Simulation summary

hydroxylated monoclinic HfO2(-111), with 2.3 terminal OH and 2.3 bridging OH per nm², then modified (OH replaced by F: 4.6 per nm²), recoil ejection of Hf from the surface, kick along the outward normal to the Hf atom, which has 5 Hf-O and 2 Hf-F bonds to the surface and lies 1.19 Å below the highest atom, 1.31 nm² cell at 0 K, one trajectory after a recoil of 22.85 eV; r2SCAN molecular dynamics; HfF₂O desorption angle, measured from the normal as it comes clear 43 degrees; E∥ of HfF₂O as it clears the surface 0.98 eV; E_kin (rot. + vib.) of the outgoing HfF₂O as it escapes the surface 2.42 eV; kinetic energy of the substrate when the HfF₂O group clears the surface 3.12 eV; largest substrate-atom displacement u_max at the instant the emitted HfF₂O gets clear 1.10 Å
monoclinic ZrO₂ (P2₁/c), pair made of a scandium-on-zirconium substitution and a lanthanum-on-zirconium substitution (Sc_Zr–La_Zr), charge -1, spin 1/2, about C1 symmetry, nucleus: Zr with 7 O at 2.03 to 2.35 Å, 3.84 Å from the atom with the most spin; HSE06 hybrid DFT (remark: this charge is never the stable one; the isotropic part is numerically unsure by about 3 MHz; the isotropic part lacks core polarization); ⁹¹Zr isotropic hyperfine coupling constant -2.17 MHz
acidic Hf–N hydrolysis of HfF₃-NHHf(OH)₃ (oxidized Hf nitride surface cluster) with H₃O⁺(aq), 3 more waters included explicitly, 1 mol dm⁻³ etchant, proceeds by hydrolysis; r2SCAN-D4/SMD//B3LYP-D4 (remark: this method missed its lab check; the change with temperature is unreliable; the metal has fewer neighbors than in many solids, so may react far more easily than its film; the metal may hold too few waters; ωB97M-V's barriers on metals are below measured ones; forms with a further bridge, which can be much lower, were left out); log10 k (Eyring, per bond, k in s⁻¹, 80 °C, 1 M etchant) 2.5; log10 k (Eyring, per bond, k in s⁻¹, 160 °C, 1 M etchant) 4.5
grain-boundary Nb in fcc Cu, S11 (113)[11̄0] symmetric tilt boundary, A = 0.85 nm² per solute; r2SCAN meta-GGA (remark: not checked against measurements); solute energy at the most stable free-surface site on either side of the fracture, relative to substitutional solution in bulk Cu (negative = segregates) -0.30 eV
gaseous CoCp(CO)(NCMe), name: (acetonitrile)(carbonyl)(cyclopentadienyl)cobalt; G0W0@ωB97X-D3(BJ)//ωB97X-D3(BJ) (remark: not checked against measurements; a ground state's spin is unsure); EB of occupied level 13 (numbered from the HOMO, degenerate levels grouped) 15.8 eV; EB of occupied level 14 (numbered from the HOMO, degenerate levels grouped) 16.5 eV; EB of occupied level 15 (numbered from the HOMO, degenerate levels grouped) 17.1 eV; EB of occupied level 16 (numbered from the HOMO, degenerate levels grouped) 17.5 eV; EB of occupied level 17 (numbered from the HOMO, degenerate levels grouped) 17.5 eV; EB of occupied level 18 (numbered from the HOMO, degenerate levels grouped) 17.9 eV
4H-SiC, pair made of a vanadium-on-silicon substitution and a boron-on-carbon substitution, 4H polytype, charge 0, on the C site with 4 Si at 1.89 Å and the Si site with 4 C at 1.88 to 1.89 Å, atom: C with 3 Si at 1.88 to 1.89 Å and 1 V at 1.94 Å, 1.9 Å from the defect; HSE06 ΔSCF on r2SCAN geometries (remark: such values missed their lab check); C 1s binding energy shift with respect to the corresponding site in the pristine bulk -0.16 eV; C 1s XPS chemical shift vs. the mean of all carbon sites in the defect-free crystal -0.19 eV
pristine tungsten (110) substrate, adsorbed product of the step NH3 → NH2* + H* (NH3 dissociates at a bond to H), at a coverage of 0.88/nm²; r2SCAN on r2SCAN+rVV10 geometries (remark: the product may have lower forms); work function Φ of the adsorbate/substrate system 4.52 eV
a-In–Ga–Zn–O with cation ratio In:Ga:Zn = 1:1:2, O atom (bonded to 2 In, 1 Ga and 1 Zn; 2.81 Å from the defect) at an O vacancy holding one H (charge -1; as H on metal; the missing O was bonded to 1 In, 1 Ga and 1 Zn; nearest metals Ga at 1.7 Å, In at 2.2 Å, Zn at 2.4 Å, Zn at 3.1 Å and Zn at 3.2 Å); r2SCAN meta-GGA (remark: not checked against measurements; a learned potential made the glass; it may ionize in a larger cell; metals trap two of the electrons, and in HSE06 such forms are almost never as stable as charge +1; without the cell's charged background, about 0.2 eV higher per unit of positive charge; with the core hole its sign may differ); initial-state ΔBE(O 1s) vs. the O mean in the defect-free film 0.20 eV; O 1s binding energy shift in the initial-state approximation, relative to the same atom without the defect -0.06 eV
OH-terminated α-cristobalite SiO₂(101) with 4.9 OH nm⁻² as single silanols, reaction O-Si(SiCl3)Cl2* + Me2NNH2 → O-Si(SiCl3)Cl(NHNMe2)* + HCl (co-reactant's ligand exchange; following O-H* + Si2Cl6 → O-Si(SiCl3)Cl2* + HCl; the grafted Si is bonded to one O of the surface; SiCl3 = trichlorosilyl), simulation box cross-sectional area: 1.63 nm2; r2SCAN+rVV10; slab HOMO energy vs. vacuum before reaction -7.78 eV; slab LUMO energy relative to vacuum before the reaction step -1.76 eV; post-reaction HOMO level of the slab relative to E_vac (any gaseous by-product removed) -6.23 eV; lowest unoccupied orbital energy of the slab on the vacuum scale after the step, once any gaseous product has left -1.48 eV
C dangling bond (backed by three Si) with added NH2 near the interface of Al2O3 on 4H-SiC(0001), depth 1.1 Å in the 4H-SiC, Al₂O₃ on C-face (0001̄), interface 2; HISS (remark: one site in one model; shallow levels aren't counted; a lower structure may be missing; the passivant also bonds to other atoms; its depth differs with its charge); stable charge state q for all Fermi levels in the 4H-SiC gap 0.00 e
silicon monovacancy near the interface of Al₂O₃ with the (001) face of silicon, 4.6 Å into the Si from interface 2, the lower (001) face of Si against Al2O3, at a site bonded to 4 Si; HSE06 hybrid DFT (remark: one site in one model; a nearby site is lower; a lower state of another sort isn't counted; not converged with the cell's size; this method missed its lab check; includes rebonding); ε_vert(-1→-2) − EV(Si) 1.47 eV; relaxation energy after the vertical transition from charge -1 to -2 0.61 eV; ε_vert(-2→-1) − EV(Si) 0.60 eV; relaxation energy after the vertical transition from charge -2 to -1 0.26 eV; mass-weighted displacement ΔQ between charge states -1 and -2 13.0 amu^½ Å
wurtzite AlN (P6₃mc), pair made of a zirconium-on-aluminum substitution and a gallium-on-aluminum substitution (Zr_Al–Ga_Al), charge 0, spin 1/2, about Cs symmetry, nucleus: Al with 4 N at 1.85 to 1.90 Å, 3.21 Å from the atom with the most spin, mean of 2 alike; HSE06 hybrid DFT (remark: the isotropic part lacks core polarization); principal ²⁷Al hyperfine coupling of smallest magnitude 17.4 MHz; intermediate-magnitude principal component of A(²⁷Al) 17.9 MHz; largest-magnitude principal value of the ²⁷Al hyperfine tensor 21.8 MHz